First-principles data

Q: What does r2SCAN+SOC give for a neutral tantalum vacancy (15-fold site) in Al3Ta4 [P6/mmm] (Al-rich limit, 28-atom supercell) (remark: doubtful: it includes the strain energy of another functional's geometry)?
A: The defect formation energy is 2.69 eV.

Q: What does DFT-HSE06 give for a neutral gallium-on-zinc antisite defect in Ga2ZnRhSc4 [R-3m] (32 atoms per supercell, pure elements as reference) (remark: doubtful: it includes the strain energy of another functional's geometry)?
A: The defect formation energy is -0.31 eV.